H_i near the m-HfO2(001)/a-SiO2 interface, 3.2 Å into the amorphous SiO2 from interface 2, bonded to 1 O at charge +1, bonded to 1 Si at charge -1 by r²SCAN (remark: one site in one model; shallow levels aren't counted; its depth differs with its charge) => stable charge with the Fermi level at the VBM of monoclinic HfO2 1 e, stable charge with the Fermi level at the CBM of monoclinic HfO2 -1 e